DFT results

rucklidgeite (PbBi2Te4), p-type carriers by HSE06 with spin–orbit coupling -> Seebeck coefficient (1e+21 cm⁻³ doping, 300 K) 34 μV K⁻¹
GdScO3 [R-3c] by r²SCAN with spin–orbit coupling -> anisotropy constant K 0.21 MJ/m³, magnetocrystalline anisotropy (MCA) 0.082 meV per magnetic atom
MnFeOTe [P21/m] by r²SCAN with spin–orbit coupling -> orbital magnetic moment of manganese with spins along [1 0 0.13] -0.003 Bohr magnetons, orbital magnetic moment of iron with spins along [1 0 0.13] 0.072 Bohr magnetons, orbital magnetic moment of tellurium with spins along [1 0 0.13] -0.004 Bohr magnetons, Mn orbital magnetic moment (spin quantization axis along b) 0.013 Bohr magnetons, Fe orbital magnetic moment (spin quantization axis along b) 0.065 Bohr magnetons, Te orbital magnetic moment (spin quantization axis along b) 0.009 Bohr magnetons
zirconium platinum silicide (Zr4PtSi) [P4/mcc] by r²SCAN -> Zr 4d PDOS at EF (states/eV/Zr atom) 0.76, Pt 5d PDOS at EF (states/eV/Pt atom) 0.13, Si 3p PDOS at EF (states/eV/Si atom) 0.12